| formula | symmetry | system | method | result |
|---|---|---|---|---|
| KTi2CP | P4mm | - | PET-MAD-S 1.6 (machine-learned potential) | enthalpy of formation -0.6 eV per atom |
| orthorhombic intermetallic TaMoIrCo5 | Amm2, no. 38 | - | SevenNet-0 (machine-learned potential) | Hill shear modulus 51.49 GPa; VRH Young's modulus 144.2 GPa; Hill-averaged Poisson ratio 0.400; polycrystalline P-wave velocity 4.901 km s⁻¹; speed of sound (shear waves, polycrystal) 2.002 km s⁻¹; Debye temperature derived from elastic moduli 292.0 K |
| hexagonal tungsten monophosphide | P6_3mc, no. 186 | - | r2SCAN | enthalpy of formation 0.1 eV per atom |
| tetragonal intermetallic MnAuAl4 | I422, no. 97 | +0.75% uniaxial strain along [001] | MACE-MPA-0 (machine-learned potential) | volume 16 Å³/atom |